DFT results

We ran LDA on the (110) surface of α-cristobalite SiO2 (P41212) (10.5 Å film) and found that its mean distance to the nearest neighbour is 1.604 Å, its distance between the film's outermost nuclei is 10.34 Å and its shortest distance between two atoms is 1.467 Å.
We ran PBEsol on the (001) surface of Pd (Fm-3m) (7.7 Å film) and found that its mean distance to the nearest neighbour is 2.715 Å, its distance between the film's outermost nuclei is 5.728 Å and its shortest distance between two atoms is 2.715 Å.
We ran PBE on a marcasite-type cobalt ditelluride(0 0 1) slab (7.8 Å thick layer) and found that its mean distance to the nearest neighbour is 2.451 Å, its distance between the film's outermost nuclei is 5.887 Å and its shortest distance between two atoms is 2.399 Å.
When a Zr₂PbSi(1 0 0) slab (Pmn2₁) (6.0 Å thick layer) is calculated with PBE, the mean distance to the nearest neighbour is 2.789 Å, the distance between the film's outermost nuclei is 4.757 Å and the shortest distance between two atoms is 2.697 Å.